{"formula": "Ga4Sb3P", "sg": "P-43m", "case": "-4.5% uniaxial strain along [111], other dimensions held", "xc": "HISS", "elastic strain energy [meV/atom]": 24.02, "uniaxial stress (tension positive) [GPa]": -6.738}
{"formula": "ordered Sr2Zn0.5Cd0.5Bi2", "sg": "Cm", "xc": "r²SCAN", "lattice parameter along the a axis [angstrom]": 18.05, "unit-cell parameter b [angstrom]": 4.830, "cell length c [angstrom]": 8.013, "D_calc [g cm⁻³]": 6.485, "mean nearest-neighbour distance [angstrom]": 3.092, "conventional unit-cell parameter β [°]": 91.03}
{"formula": "Ti4IrAg", "sg": "P4/mmm", "xc": "r²SCAN", "electrical resistivity at 300 K [uOhm cm]": 26.6}
{"formula": "ordered Cd0.2Zn0.8Te", "sg": "P3m1", "xc": "r²SCAN", "remark": "without LO-TO splitting", "highest optical phonon frequency at Γ [cm-1]": 200}
{"formula": "Ga2S2Se", "sg": "Cc", "case": "under biaxial strain of -2% in the (001) plane", "xc": "HSE", "atomic volume [Å3/atom]": 22.9}
{"formula": "Cd5SeTe4", "sg": "R3m", "case": "-1% biaxial strain in the (0001) plane", "xc": "HSE", "atomic volume [Å3/atom]": 33.6}
{"formula": "MgAg2SnSe4", "sg": "P-42m", "xc": "HSE", "atomic volume [Å3/atom]": 27.6}
{"formula": "Ca3AlAsO3", "sg": "P63/mmc", "xc": "DD-RSH-CAM", "calculated bandgap energy [eV]": 1.99}
{"formula": "Cs2Ni2CoS4", "sg": "Fmmm", "xc": "HSE", "formation energy from the elements [eV per atom]": -0.96}
{"formula": "Cr2Ta2C3", "sg": "C2/m", "xc": "GGA-PBEsol", "remark": "without LO-TO splitting", "highest optical phonon frequency at Γ [cm-1]": 780}
{"formula": "GaAl2As2P", "sg": "Cm", "xc": "GGA-PBEsol", "static dielectric constant": 12.2}
{"formula": "LaRu2B2", "sg": "I4/mmm", "xc": "GGA-PBEsol", "product of resistivity and electron mean free path along the c direction [10⁻¹⁶ Ω m²]": 30.15}
{"formula": "V3IrGeSi3", "sg": "R3", "xc": "GGA-PBEsol", "density of states within about 0.2 eV of the Fermi energy [states/eV per atom]": 0.773}
{"formula": "TiVAl2", "sg": "I4/mmm", "xc": "HISS", "density of states within about 0.2 eV of the Fermi energy [states/eV per atom]": 0.343, "average Fermi velocity [10⁵ m/s]": 5.505}
{"formula": "ordered AgScS1.5Se0.5", "sg": "C2", "xc": "PBEsol0", "calculated Eg^dir [eV]": 3.724}
{"formula": "B7P4Sb3", "sg": "R3m", "xc": "PET-OMAD-S (machine-learned potential)", "minimum optical phonon frequency ω_min at the Γ point (imaginary modes negative) [cm-1]": 58.04}